Simulation summary

crystal, space group, system, functional, remark, result
Rb2GdLuO4, P2/m, -, DFT-HSE06, -, net moment 0.00 μB/atom
NaCdZn₂AlSe₅, "P2₁2₁2₁, #19", -, DFT-r2SCAN, -, density 4.73 g/cm³; energy above competing phases 41 meV/atom; cohesive energy 3.08 eV/atom
ordered Ta₀.₅Nb₀.₅N, "Pmm2, #25", (101) face, DFT-r2SCAN, -, surface energy 2.98 J/m2
Ti2Mo4In, Pnma, -, DFT-r2SCAN, -, energy of formation 0.05 eV/atom
NiPd₂Au₂, "I4/mmm, #139", -, r²SCAN+rVV10, -, net moment 0.00 μB/atom
CaC₂-III, "C2/m, #12", -, a fit to the RPA's screening (on r²SCAN's bands), -, inverse range of the screening 1.34 Å⁻¹
InAl2As3, Cc, -, r²SCAN+rVV10, -, volume 24.3 Å³/atom
Cs₆TlPb₅Br₁₈, "P-1, #2", (10-1) face, r²SCAN+rVV10, may be polar, surface energy 0.26 J/m2
TbMoSi, "Pmmn, #59", (001) face, DFT-r2SCAN, -, surface energy 0.98 J/m2
Hg₂SO₃F₄, "P2₁/c, #14", -, HSE06+D3, -, calculated band gap 3.16 eV
Ca₈Y₂Ni₁₆GeSi₃, "P2₁/c, #14", -, DFT-r2SCAN, -, energy of formation -0.34 eV/atom
LiP₃H₂, "Cc, #9", -, HSEsol, -, calculated band gap 2.65 eV
NaMg₂Ti₂Nb₆N₁₁, "R-3m, #166", -, DFT-r2SCAN, -, shear modulus 152 GPa; Young's modulus 376 GPa
LaMoO₅, "P2₁/c, #14", -, DFT-r2SCAN, -, calculated band gap 2.61 eV
LiCu₂P, "P6₃/mmc, #194", -, rev-vdW-DF2, -, volume 12.9 Å³/atom
Hf₂N₂Te, "P6₃/mmc, #194", elements: metals, DFT-r2SCAN, another defect is cheaper, energy of the cheapest swap of two unlike atoms 9.93 eV
LaAg₈Al₇O₁₆, "R-3m, #166", -, DFT-r2SCAN, -, net moment 0.00 μB/atom
WAs2O7, P21/c, neutral O vacancy, DFT-r2SCAN, -, change of the net moment by a vacancy 0.00 μB
Y₂Mg₂Ru, "I4/mmm, #139", -, DFT-r2SCAN, -, density 4.56 g/cm³; energy above competing phases -8 meV/atom; cohesive energy 3.84 eV/atom; states at Fermi level 0.47 per eV per atom
Ni₂In₂O₇, "Fd-3m, #227", -, DFT-r2SCAN, -, shear modulus 122 GPa; Young's modulus 310 GPa
NaTa₇Nb₂W₄Se₂, "P4/mmm, #123", -, DFT-r2SCAN, -, bulk modulus 146 GPa
HgSi₂O₄, "P3m1, #156", -, DFT-HSE06, -, volume 23.5 Å³/atom
Ni₅Zn₃GaAs, "Cm, #8", -, RPBE, relaxed again to a volume 9% larger than its try's, adsorption energy of H by RPBE -0.30 eV
NbF4, I4/mmm, -, r²SCAN+rVV10, -, volume 13.1 Å³/atom
LiTaTe₂, "P6₃/mmc, #194", -, r²SCAN+rVV10, -, bulk modulus 58 GPa
K₃NiS₂, "R-3c, #167", -, r²SCANh, -, calculated band gap 2.35 eV
Pt5Cd3, P4/mmm, -, DFT-r2SCAN, -, volume 16.5 Å³/atom
ZnGaAl2SiN5, P21, -, DFT-HSE06, -, calculated band gap 4.81 eV
Co₄P₃S, "Pm, #6", -, DFT-HSE06, -, calculated band gap 0.00 eV
Hf₅Tl₂B₈, "R-3m, #166", -, DFT-r2SCAN, -, volume 12.6 Å³/atom
double perovskite Sr₂GdRuO₆, -, -, DFT-r2SCAN, -, net moment 0.00 μB/atom
Os₃IrAl₅Si, "P4mm, #99", -, DFT-r2SCAN, -, energy of formation -0.67 eV/atom